crystal; space group; system; functional; remark; result
Al2O3/cation-terminated In0.5Ga0.5As(001); -; "As atom (bonded to 2 Ga at 2.52 to 2.58 Å and 2 In at 2.59 to 2.63 Å; 2.0 Å into the In0.5Ga0.5As from the interface) in a stack"; HSE06 ΔSCF; "atoms' shifts narrowly missed their lab check; one small model of the interface; the alloy is an ordered stand-in"; As 3d binding energy shift relative to the average inside the In0.5Ga0.5As layer 0.17 eV
AsGa; -; Va_As center, charge +1, atom: As with 4 Ga at 2.40 to 2.49 Å, 4.0 Å from the defect; PBEsol ΔSCF on r2SCAN geometries; "such values missed their lab check; one k-point can split like atoms by about 0.3 eV"; As 3d BE shift vs. pristine crystal 0.32 eV
CuAu-I ordered As2GaIn; -; Zn_Ga center, In and Ga in alternate (001) planes (the real alloy is mostly random), charge -1, atom: As with 1 Ga at 2.44 Å, 1 Zn at 2.47 Å and 2 In at 2.60 Å, 2.5 Å from the defect; HSE06 ΔSCF on r2SCAN geometries; "such values missed their lab check; one k-point can split like atoms by about 0.3 eV"; As 3d BE shift vs. pristine crystal -0.48 eV
alpha-quartz SiO2; P3221; As on Si's site next to N on O's site, charge 0, atom: As with 1 N at 1.66 Å and 3 O at 1.72 to 1.73 Å, part of the defect; r2SCAN ΔSCF; such values missed their lab check; "As 3d BE shift referenced to the arsenic-on-silicon defect with charge +1 -2.47 eV; initial-state term of ΔEB(As 3d) (reference: As on the Si site, defect charge +1) -2.39 eV; final-state relaxation contribution to the As 3d BE shift (reference: As on the Si sublattice at charge +1) -0.08 eV"